{"compound": "ZnInGaO4", "space_group": "R3m", "system": "lead substitutional on indium (Pb_In), ordered host, defect in charge state +1", "method": "HSE06", "nearest-neighbor Pb–O distance (6 O atoms) [Å]": 2.18, "force constant k of the Pb–O stretch (6 nearest O atoms) [eV/Å²]": 6.0}